DFT results

[PBE0-D3(BJ) on r2SCAN+rVV10 geometries] amorphous SiO2 of low density, one HCl molecule, at one cell's lowest site, centred 3.28 Å from the nearest atom of the undisturbed glass, closest contact H to O 2.03 Å (remark: not checked against measurements; the glass is a bond-switching model): solution energy (relative to the free gas, negative if bound) = -0.41 eV
[PBEsol on rescaled r2SCAN geometries] Al1 Ti1 (space group P4/mmm), S in an interstitial position, ground-state configuration, S adjacent to 4 Ti and 2 Al, S₂ gas as the S reservoir (remark: not checked against measurements; run without spin, though r2SCAN would give the crystal moments): solution energy E_sol excluding zero-point energy = -0.70 eV, ZPE-corrected solution energy (ZPE from r2SCAN) = -0.64 eV
[r2SCAN+rVV10] amorphous carbon-doped silicon oxide (SiCOH) with a methyl/Si molar ratio of unity (represented by Si₂₂C₂₂O₃₃H₆₆), one triplet O2 molecule, min.-energy site, 1 cell, d(center–nearest atom) = 2.17 Å in pristine glass, min. contact d(O···H) = 2.57 Å (remark: not checked against measurements; the glass is a bond-switching model; the search can miss sites where the gas takes an electron or reacts): solution energy (relative to the free gas, negative if bound) = -0.21 eV, ZPE term in the dissolution energy = 0.02 eV
[RPBE on r2SCAN geometries] Ni1 Si1 (space group Pnma), Na in an interstitial position (remark: not checked against measurements; it pushes an atom of Ni off its site): dissolution energy of Na, referenced to bulk Na = 3.92 eV
[r2SCAN+rVV10] a-AlN, one H2 molecule, min.-energy site, 1 cell, d(center–nearest atom) = 2.37 Å in pristine glass, min. contact d(H···N) = 2.21 Å (remark: not checked against measurements; a learned potential made the glass; for the intact gas, which may also react with the glass): solution energy (relative to the free gas, negative if bound) = 0.14 eV, ZPE term in the dissolution energy = 0.13 eV
[r2SCAN+rVV10 on rescaled r2SCAN geometries] TiAl3 (space group I4/mmm), interstitial O, most stable site, O taken from H2O with release of H2 (remark: not checked against measurements): solution energy E_sol excluding zero-point energy = 0.13 eV, ZPE-corrected solution energy (ZPE from r2SCAN) = -0.11 eV
[r2SCAN] C1 Nb1 (space group Fm3̄m), Cu-for-Nb substitution, Δμi ≤ 0 and vacancy E_f ≥ 0 as the only bounds on the rich limits, no limits from other compounds (remark: not checked against measurements): heat of solution of bulk copper at the Nb-rich limit = 3.05 eV, heat of solution of bulk copper at the C-rich limit = 2.98 eV
[r2SCAN on r2SCAN+rVV10 geometries] organosilica glass (SiCOH) with Si:CH3 = 3:2 (model composition Si₂₇C₁₈O₄₅H₅₄), one Kr atom, min.-energy site, 1 cell, d(center–nearest atom) = 3.06 Å in pristine glass, min. contact d(Kr···H) = 3.27 Å (remark: not checked against measurements; the glass is a bond-switching model): solution energy (relative to the free gas, negative if bound) = -0.03 eV
[PBEsol on r2SCAN geometries] N1 Ta2 (space group P3̄1m), Si-for-N substitution, lowest-energy inequivalent site (remark: not checked against measurements): solution energy of Si relative to bulk Si and N₂ = 5.29 eV
[PBEsol on r2SCAN geometries] N3 Ta4 (space group I4/mmm), Ru in an interstitial position, chemically ordered alloy (remark: not checked against measurements): dissolution energy of Ru, referenced to bulk Ru = 5.93 eV
[PBEsol on r2SCAN geometries] W atom inserted into amorphous Ir₄₅Ta₅₅, seeded in the largest open-volume sites and relaxed, site-averaged (remark: not checked against measurements; a learned potential made the glass): dissolution energy relative to bulk W = 0.49 eV, solution energy at the saddle point of the lowest-barrier hop, relative to bulk W = 2.16 eV
[r2SCAN] an extra In atom in amorphous SiOCN with 11% H, charge 0, mean over cells' lowest sites (remark: not checked against measurements; the glass is a bond-switching model): dissolution energy relative to bulk In = 1.54 eV, incorporation energy relative to an isolated In atom = -0.86 eV
[r2SCAN] N1 Ti1 (space group Fm3̄m), Cl trapped at a vacancy of Ti, Cl coordination: 6 N + 4 Ti, incl. E_f of the Ti vacancy, μ_Cl from Cl₂(g), μ_Ti from elemental Ti (remark: not checked against measurements): solution energy E_sol excluding zero-point energy = 8.84 eV, zero-point-corrected energy of solution ΔE_sol = 8.89 eV
[r2SCAN+rVV10] BPSG (Si₂₈B₆P₄O₇₅ model, Si:B:P = 14:3:2), one Ne atom, min.-energy site, 1 cell, d(center–nearest atom) = 2.83 Å in pristine glass, min. contact d(Ne···O) = 2.86 Å (remark: not checked against measurements; the glass is a bond-switching model): solution energy (relative to the free gas, negative if bound) = -0.17 eV, ZPE term in the dissolution energy = 0.01 eV
[PBEsol on r2SCAN geometries] Na atom inserted into amorphous Ti₄₂C₁₇N₄₁, seeded in the largest open-volume sites and relaxed, site-averaged (remark: not checked against measurements; a learned potential made the glass): dissolution energy relative to bulk Na = -0.25 eV
[r2SCAN] an extra Mg atom in amorphous SiO2 with one OH group to six Si, charge 0, mean over cells' lowest sites (remark: not checked against measurements; the glass is a bond-switching model): dissolution energy relative to bulk Mg = -0.80 eV, incorporation energy relative to an isolated Mg atom = -2.51 eV
[optB86b-vdW on r2SCAN geometries] Ta5N6 (space group P63/mcm), interstitial Cu (remark: not checked against measurements): dissolution energy of Cu, referenced to bulk Cu = 2.61 eV
[PBE0-D3(BJ) on r2SCAN+rVV10 geometries] a-Al₃O₃N, one Ar atom, min.-energy site, 1 cell, d(center–nearest atom) = 1.54 Å in pristine glass, min. contact d(Ar···O) = 2.74 Å (remark: not checked against measurements; a learned potential made the glass; bonds of the glass change): solution energy (relative to the free gas, negative if bound) = 1.48 eV
[optB86b-vdW on r2SCAN geometries] Ta2C (space group P-3m1), Ag on C's site, rich limits set by the pure elements or spontaneous vacancies, ignoring other compounds (remark: not checked against measurements): heat of solution of bulk silver at the Ta-rich limit = 6.72 eV, heat of solution of bulk silver at the C-rich limit = 8.71 eV